Simulation summary

PET-OMAD-S (machine-learned potential) gives alpha-TeO2 (-1.5% (100) biaxial strain) an energy relative to the unstrained cell of 1.727 meV/atom and a mean in-plane stress, positive in tension of -1.381 GPa.
MACE-MPA-0 (machine-learned potential) predicts that Ti3Co3Ge2Si [P-62m] (-4.5% biaxial strain in the (0001) plane) has an energy relative to the unstrained cell of 35.45 meV/atom and a mean in-plane stress, positive in tension of -10.82 GPa.
EAM (force field) predicts that 4H-Au [P63/mmc] (-1.5% uniaxial strain along [0001]) has an energy relative to the unstrained cell of 1.481 meV/atom and a uniaxial stress, positive in tension of -1.850 GPa.
GFN1-xTB (tight binding) gives Ge1 Si4 Sn3 [P2, No. 3] (+2% [010] uniaxial strain) an energy relative to the unstrained cell of 1.744 meV/atom and a uniaxial stress, positive in tension of 1.022 GPa.
PBEsol predicts that As1 Ga1 In1 Sb1 [Pmm2, No. 25] (+1.5% (010) biaxial strain) has an energy relative to the unstrained cell of 4.016 meV/atom and a mean in-plane stress, positive in tension of 1.534 GPa.
PBEsol+U gives Cu3N [Pm-3m] (-3.6% uniaxial strain along [001]) an energy relative to the unstrained cell of 13.25 meV/atom.
GFN1-xTB (tight binding) gives Al2 As4 Ga4 P1 Sb1 [C2, No. 5] (+1% (001) biaxial strain) an energy relative to the unstrained cell of 1.194 meV/atom and a mean in-plane stress, positive in tension of 0.794 GPa.
BLYP predicts that MgCd2SeTe2 [P3m1] (-1.6% uniaxial strain along [1-100]) has an energy relative to the unstrained cell of 1.156 meV/atom and a uniaxial stress, positive in tension of -0.630 GPa.